When Sr2Cu3AgAs4 [P-4m2, tetragonal] is calculated with DFT-r2SCAN, the electrons per atom (filled shells, As 4p) is 4.2 and the band centre from the Fermi level (filled shells, As 4p) is -3.19 eV.
When Nd2As4O9 [P-1] is calculated with DFT-r2SCAN, the elastic constant (C11) is 122 GPa, the elastic constant (C12) is 30.6 GPa, the elastic constant (C13) is 9.0 GPa, the elastic constant (C22) is 115 GPa, the elastic constant (C23) is 13.8 GPa and the elastic constant (C33) is 45.5 GPa.